La3Ni8Sn (Cm, #8), neutral antisite Sn on the Ni sublattice (Sn_Ni) (site 3 of 4), supercell size: 36 atoms; LDA; mean density of states in a window of roughly ±0.4 eV centred on E_F: 0.741 states/eV per atom
AsMg2P3Sn2 (C2, #5), Mg-site Au (Au_Mg), 1 out of 12; PBEsol; theoretical widest band gap in the vicinity of the Fermi level: 0.690 eV; theoretical gap between the highest occupied and lowest unoccupied levels: 0.000 eV